compound & case & method & remark & thermodynamically stable charge state for all Fermi levels in the gap of amorphous In2O3 [e] \\
\hline
O vacancy in the vicinity of the a-In2O3/a-HfO2 interface & at a depth of 5.4 Å in amorphous HfO2 from interface 1 & HSE06 & one site in one model; shallow levels aren't counted; a nearby site is lower; a lower state of another sort isn't counted; a lower structure may be missing & 2 \\